Calculated properties

Crystal  Symmetry  Case  Method  E_c(M) − E_VBM [eV]
HgTe0.381Se0.619  P3_221  disordered solid solution  HSE06 hybrid DFT  1.42